First-principles data

When CoO in Pbca is calculated with r2SCAN+U, the magnetic moment per atom is 0.00 μB/atom.